Simulation summary

## rock-salt CaO (space group Fm-3m)
r²SCAN+rVV10 results
work of adhesion to Ag(111) (r2SCAN+rVV10): 0.73 J/m²
Ag(111) interface energy σ_int from r2SCAN+rVV10: 1.38 J/m²
r2SCAN+rVV10 wetting ratio with Ag(111): 0.31